Computed values

At the LDA level, cubic Hf$_3$Rh (Pm-3n) shows an average DOS within approximately ±0.2 eV of the Fermi level of 1.133 states/eV per atom. At the r2SCAN+D3(BJ) level, orthorhombic AsB$_3$In$_2$N$_4$ (Imm2) (biaxial ε$_∥$ = +1.5%, (001) plane) (remark: doubtful: the k-mesh, or the interpolation on it, may be too coarse) shows an average DOS within approximately ±0.2 eV of the Fermi level of 0.217 states/eV per atom. According to LDA, trigonal Co$_3$GeMn$_2$ (P-3m1) has an average DOS within approximately ±0.2 eV of the Fermi level of 0.372 states/eV per atom, a spin polarization P close to the Fermi level of 98.16 % and a highest spin moment of any atom of 2.782 Bohr magnetons. According to SCAN+rVV10, Nb8Re (I4/mmm) has an average DOS within approximately ±0.2 eV of the Fermi level of 1.077 states/eV per atom.